Relaxed structures from a DFT study of the gas-phase protolysis YCl3 + CH3OH → Y(CH3O)Cl2 + HCl

They can include metastable forms and fragments. Learned potentials proposed many of the starting structures.

A free molecule (1 C, 2 Cl, 3 H, 1 O and 1 Y atoms, singlet), relaxed in ωB97X-D3(BJ):
8
pbc="F F F"
Y -0.084 0.31 1.763
C 0.072 -0.278 -1.565
H 0.979 -0.855 -1.819
H -0.806 -0.854 -1.905
H 0.098 0.673 -2.126
O 0.005 -0.042 -0.185
Cl -0.705 2.573 2.517
Cl 0.441 -1.527 3.32

The reactants' complex (1 C, 3 Cl, 4 H, 1 O and 1 Y atoms, singlet), relaxed in ωB97X-D3(BJ):
10
pbc="F F F"
Y -1.19 -1.311 0.331
Cl -2.538 -0.482 2.218
Cl 0.336 -3.21 0.623
Cl -1.896 -0.846 -1.977
C 1.104 0.966 -0.518
H 1.307 0.106 -1.169
H 0.625 1.761 -1.106
H 2.043 1.315 -0.067
O 0.208 0.502 0.515
H 0 1.2 1.15
